Calculated properties

According to PBEsol, Nb4C2SnS (P-6m2, hexagonal) has a bulk resistivity at room temperature of 20.3 μΩ-cm.
At the PBEsol level, NbW (R3, rhombohedral) shows a bulk resistivity at room temperature of 65.7 μΩ-cm.
At the PBEsol level, Mo4Ti3 (R-3m, rhombohedral) shows a bulk resistivity at room temperature of 34.7 μΩ-cm.
According to PBEsol, ZrTa2W3 (P2/m) (on the lattice of TiTa2W3) has a bulk resistivity at room temperature of 14.5 μΩ-cm.
According to r2SCAN, Co6NbTa (Fm-3m, cubic) (+1% biaxial strain in the (110) plane) has a bulk resistivity at room temperature of 10.6 μΩ-cm.
According to r2SCAN, Mo4RuNb2 (R3m, rhombohedral) has a bulk resistivity at room temperature of 30.7 μΩ-cm.
At the PBEsol level, Cu2ScBaGe2 (P-3m1, trigonal) (on the lattice of BaYCu2Ge2) shows a bulk resistivity at room temperature of 38.5 μΩ-cm.
According to PBEsol, La2SrSe3 (P-3m1, trigonal) has a bulk resistivity at room temperature of 36.4 μΩ-cm.
According to PBEsol, Mo3IrRhAl3 (P3m1) has a bulk resistivity at room temperature of 58.4 μΩ-cm.
At the PBEsol level, Ga2Al2Ba (I4/mmm, tetragonal) shows a bulk resistivity at room temperature of 27.0 μΩ-cm.
At the PBEsol level, Mg4CuIr (P4/mmm, tetragonal) shows a bulk resistivity at room temperature of 6.4 μΩ-cm.
At the PBEsol level, AuNiCa2N (P4/mmm, tetragonal) shows a bulk resistivity at room temperature of 15.9 μΩ-cm.